{"compound": "GaO₈P₂Sc", "space_group": "P-4, tetragonal", "method": "DFT (PBEsol)", "bulk modulus [GPa]": 17}